When a C vacancy with 3 N in place of 3 Si beside it near the interface of SiO2 on the polar faces of 4H-SiC (3.8 Å into the 4H-SiC from its (0001) silicon-face interface with SiO₂ (interface 1)) is calculated with DFT-HSE06 (remark: one site in one model; this method missed its lab check), the isotropic C-13 hyperfine coupling of the atom with the most spin (charge state +4) is 220.3 MHz.
When C_O+H near the a-SiO₂/a-InGaZnO₄ interface (model 2) (6.6 Å from interface 1 on the amorphous InGaZnO₄ side) is calculated with DFT-HSE06 (remark: one site in one model; the passivant doesn't stay bonded at the defect; this method missed its lab check), the isotropic C-13 hyperfine coupling of the atom with the most spin (charge state 0) is 70.7 MHz.